Computed values

compound & space group & functional & result \\
\hline
PON & Cc & r²SCAN+SOC & spin splitting of the valence band 0.00 meV; spin-splitting energy ΔE (CB) 0.00 meV \\
Ba2MgAl2As4 & C2/m & r²SCAN+SOC & spin splitting of the valence band 0.00 meV; valence-band spin-splitting constant 0.00 eV Å; spin-splitting energy ΔE (CB) 0.00 meV; spin-splitting coefficient α$_{CB}$ 0.00 eV Å \\
Ac$_3$BiSn$_4$O$_{14}$ & R-3m & r²SCAN+SOC & spin splitting of the valence band 0.00 meV; valence-band spin-splitting constant 0.00 eV Å; spin-splitting energy ΔE (CB) 0.00 meV; spin-splitting coefficient α$_{CB}$ 0.00 eV Å \\
Hg$_2$SbF$_5$ & P1 & r²SCAN+SOC & spin splitting of the valence band 11 meV; valence-band spin-splitting constant 0.09 eV Å; spin-splitting energy ΔE (CB) 12 meV \\
LiPb$_2$Br$_4$Cl & C2/m & r²SCAN+SOC & spin splitting of the valence band 0.00 meV; valence-band spin-splitting constant 0.00 eV Å; spin-splitting energy ΔE (CB) 0.00 meV; spin-splitting coefficient α$_{CB}$ 0.00 eV Å \\
Ca$_2$ZnMoO$_6$ & P2$_1$/c & r²SCAN+SOC & spin splitting of the valence band 0.00 meV; valence-band spin-splitting constant 0.00 eV Å; spin-splitting energy ΔE (CB) 0.00 meV; spin-splitting coefficient α$_{CB}$ 0.00 eV Å \\
CS$_2$ & Cmce & r²SCAN+SOC & spin splitting of the valence band 0.00 meV; valence-band spin-splitting constant 0.00 eV Å; spin-splitting energy ΔE (CB) 0.00 meV; spin-splitting coefficient α$_{CB}$ 0.00 eV Å \\
double perovskite Ca$_2$GaNbO$_6$ & - & r²SCAN+SOC & spin splitting of the valence band 0.00 meV; valence-band spin-splitting constant 0.00 eV Å; spin-splitting energy ΔE (CB) 0.00 meV; spin-splitting coefficient α$_{CB}$ 0.00 eV Å \\